Simulation summary

Task: estimate the r²SCAN result for trigonal Ti$_{4}$Pb$_{6}$Rb$_{6}$Si$_{2}$O$_{21}$ (#162).
Answer: magnetic moment per atom 0.00 μ_B/atom

Task: estimate the r²SCAN result for orthorhombic Al$_{4}$La$_{2}$O$_{9}$ (#55).
Answer: shear elastic modulus 75 GPa and Young's modulus E 190 GPa

Task: estimate the HSE06 result for Mg3V2O8 (Cmce).
Answer: magnetic moment per atom 0.00 μ_B/atom

Task: estimate the r²SCAN result for the (100) surface of MnCo3B2 (Fmm2).
Answer: work function φ 5.05 eV

Q: What does r2SCAN+rVV10 give for monoclinic In$_{2}$Cs$_{2}$Sb$_{3}$ (#12)?
A: The volume is 41.5 Å³/atom.

Task: estimate the r²SCAN result for pre-perovskite PbTiO3 (I4/m).
Answer: incompressibility 68 GPa
Measurements on PbTiO3 (tetragonal perovskite, P4mm) find a bulk modulus of 82.4 GPa (Birch-Murnaghan fit, K0' assumed 4.0, X-ray diffraction compression).

Q: What does r²SCAN give for trigonal Zr$_{8}$Ge$_{2}$C$_{7}$ (#164)?
A: The crystallographic density D$_{x}$ is 6.67 g/cc, the decomposition energy (negative if stable) is 57 meV/atom, the E$_{coh}$ is 7.15 eV atom⁻¹ and the DOS(E$_{F}$) is 0.26 per eV per atom.

Q: What does r²SCAN give for the cubic tantalum(V) oxide (1 1 0) surface (#225) (remark: may be polar)?
A: The surface energy is 0.68 J/m2.